DFT results

formula, space group, functional, result, measured
SnZn2GeAs4, I-4, r²SCAN, calculated density 5.40 g/cm^3; formation energy ΔEcp relative to the most competing phases 6 meV/atom; E_coh 2.93 eV/atom, -
ZnScGaO4, P2/m, r²SCAN, calculated density 5.12 g/cm^3; formation energy ΔEcp relative to the most competing phases 30 meV/atom; E_coh 5.40 eV/atom, -
intermetallic CaRhAl, Pnma, r²SCAN, calculated density 4.86 g/cm^3; formation energy ΔEcp relative to the most competing phases 75 meV/atom; E_coh 4.41 eV/atom; density of states at the Fermi level 0.48 per eV per atom, -
Y2MgAg3, P-3m1, r²SCAN, calculated density 6.59 g/cm^3; formation energy ΔEcp relative to the most competing phases 14 meV/atom; E_coh 3.39 eV/atom; density of states at the Fermi level 0.62 per eV per atom, -
technetium cobalt silicide TcCoSi4, I4/mcm, r²SCAN, calculated density 5.70 g/cm^3; formation energy ΔEcp relative to the most competing phases 321 meV/atom; E_coh 5.08 eV/atom; density of states at the Fermi level 0.55 per eV per atom, -
zinc-blende cadmium(II) selenide, -, r²SCAN, calculated density 5.52 g/cm^3; E_coh 2.57 eV/atom, "density = 5.655 g/cm³ (zincblende, 300 K); CdSe (P63mc): cohesive energy = 2.46 eV per atom (Born-Haber cycle)"
intermetallic VAl, Cmmm, r²SCAN, calculated density 4.45 g/cm^3; E_coh 4.44 eV/atom; density of states at the Fermi level 0.37 per eV per atom, -
intermetallic Mn7Ni9, I4/mmm, r²SCAN, calculated density 8.13 g/cm^3; formation energy ΔEcp relative to the most competing phases 30 meV/atom; E_coh 4.27 eV/atom; density of states at the Fermi level 0.62 per eV per atom, -
hafnium gallium nitride Hf4GaN2, Cmcm, r²SCAN, calculated density 12.89 g/cm^3; formation energy ΔEcp relative to the most competing phases 51 meV/atom; E_coh 6.71 eV/atom; density of states at the Fermi level 0.31 per eV per atom, -
bismuth telluride Bi2Te, P-3m1, r2SCAN+D4, calculated density 8.53 g/cm^3; formation energy ΔEcp relative to the most competing phases 6 meV/atom; density of states at the Fermi level 0.04 per eV per atom, -
manganese tin oxide MnSnO4, I41md, r²SCAN, calculated density 6.17 g/cm^3; formation energy ΔEcp relative to the most competing phases 69 meV/atom; E_coh 4.85 eV/atom, -
Cd3SeS2, Cc, r²SCAN, calculated density 5.02 g/cm^3; formation energy ΔEcp relative to the most competing phases 5 meV/atom; E_coh 2.73 eV/atom, -
PtSbTe, P213, rev-vdW-DF2, calculated density 10.20 g/cm^3; density of states at the Fermi level 0.46 per eV per atom, -
scandium zirconium nitride ScZrN, P-6m2, r²SCAN, calculated density 5.22 g/cm^3; formation energy ΔEcp relative to the most competing phases 86 meV/atom; E_coh 6.21 eV/atom; density of states at the Fermi level 0.31 per eV per atom, -
RbPaO3, Pm-3m, r²SCAN, calculated density 7.19 g/cm^3; formation energy ΔEcp relative to the most competing phases -161 meV/atom; E_coh 6.49 eV/atom, -
stronalsite (Al4SrNa2Si4O16), -, r²SCAN, calculated density 2.91 g/cm^3; formation energy ΔEcp relative to the most competing phases -8 meV/atom; E_coh 6.18 eV/atom, "density = 2.943 g/cm³ (stronalsite, minor Ba present, X-ray cell)"
Hf5O2N5, C2/m, r²SCAN, calculated density 11.86 g/cm^3; formation energy ΔEcp relative to the most competing phases 60 meV/atom; E_coh 7.44 eV/atom; density of states at the Fermi level 0.08 per eV per atom, -
zirconium zinc germanide ZrZn2Ge2, Cmcm, r2SCAN+rVV10, calculated density 7.44 g/cm^3; formation energy ΔEcp relative to the most competing phases 24 meV/atom; E_coh 3.86 eV/atom; density of states at the Fermi level 0.28 per eV per atom, -
Fe2C, Pnnm, OFR2, calculated density 7.36 g/cm^3; density of states at the Fermi level 0.72 per eV per atom, Fe2C (phase not stated): density = 7.16 g/cm³ (X-ray density)
Sc4SeS5, Cm, r²SCAN, calculated density 3.20 g/cm^3; formation energy ΔEcp relative to the most competing phases 4 meV/atom; E_coh 5.48 eV/atom, -
terbium osmium boride Tb3OsB7, Cmcm, r²SCAN, calculated density 9.46 g/cm^3; formation energy ΔEcp relative to the most competing phases -10 meV/atom; density of states at the Fermi level 0.14 per eV per atom, -
TaIr5, Cmmm, r2SCAN+rVV10, calculated density 21.75 g/cm^3; formation energy ΔEcp relative to the most competing phases 42 meV/atom; E_coh 8.18 eV/atom; density of states at the Fermi level 0.54 per eV per atom, -
cotunnite-type strontium dihydride, -, optB86b-vdW, calculated density 3.40 g/cm^3; formation energy ΔEcp relative to the most competing phases -552 meV/atom, density = 3.27 g/cm³ (distorted PbCl2 type)
FeCo4Ga, C2/m, r²SCAN, calculated density 8.71 g/cm^3; formation energy ΔEcp relative to the most competing phases 55 meV/atom; E_coh 4.52 eV/atom; density of states at the Fermi level 0.68 per eV per atom, -